KLaYMnO₅ (Imm2) / r2SCAN meta-GGA (remark: doubtful: the cell and its end members may not have kept one structure) / mixing energy relative to KY₂MnO₅ and KLa₂MnO₅ in the Immm structure: 13.07 meV per atom